First-principles data

Within PBE, I3Na2Rb (P-3m1) is found to have a shear modulus of 6.6 GPa and a Young's modulus of 17 GPa.
Within r2SCAN, AsTeTi (Immm) is found to have a shear modulus of 69.7 GPa and a Young's modulus of 165 GPa.
CrB-type niobium monoboride was studied in r2SCAN, where its shear modulus equals 210.1 GPa and its Young's modulus equals 502 GPa.
Within r2SCAN, BiInS3 (Pnma) is found to have a shear modulus of 18 GPa and a Young's modulus of 47 GPa.
Within r2SCAN, CeLi2P2 (P-3m1) is found to have a shear modulus of 37.4 GPa and a Young's modulus of 92 GPa.
NiPbY (Pnma) was studied in r2SCAN, where its shear modulus equals 39 GPa and its Young's modulus equals 102 GPa.
Within r2SCAN, TaN (I41md) (no spin) is found to have a shear modulus of 270 GPa and a Young's modulus of 648 GPa. In the lab, TaN (hcp) shows a Young's modulus of 575.6 GPa.
Within r2SCAN, AuGaMg (P-62m) is found to have a shear modulus of 34 GPa and a Young's modulus of 89 GPa.
Within r2SCAN, ytterbium dialuminide (Fd-3m) is found to have a shear modulus of 56 GPa and a Young's modulus of 133 GPa.
AuCa2N (Cmcm) was studied in r2SCAN, where its shear modulus equals 34 GPa and its Young's modulus equals 86 GPa.
Tl2GeTe3 (P21/c) was studied in r2SCAN+rVV10, where its shear modulus equals 10 GPa and its Young's modulus equals 25 GPa.
BFeV (P-62m) was studied in PBE, where its shear modulus equals 181 GPa and its Young's modulus equals 444 GPa.
Within PBE, Au4Lu (I4/m) is found to have a shear modulus of 34.1 GPa and a Young's modulus of 94 GPa.
Within r2SCAN, Ge2KTe2Zr2 (I4/mmm) is found to have a shear modulus of 34 GPa and a Young's modulus of 85 GPa.
Within r2SCAN, LaS4Zr2 (P2/m) is found to have a shear modulus of 40 GPa and a Young's modulus of 104 GPa.
RhAs (Pnma) was studied in r2SCAN, where its shear modulus equals 69 GPa and its Young's modulus equals 182 GPa.